G0W0@ωB97X-D3(BJ)//ωB97X-D3(BJ) gives gaseous SiMeI3 (name: triiodo(methyl)silane) (remark: not checked against measurements) an ionisation energy of occupied level 9, counted from the highest, degenerate levels grouped of 21.2 eV, an ionisation energy of occupied level 10, counted from the highest, degenerate levels grouped of 22.3 eV and an ionisation energy of occupied level 11, counted from the highest, degenerate levels grouped of 23.3 eV.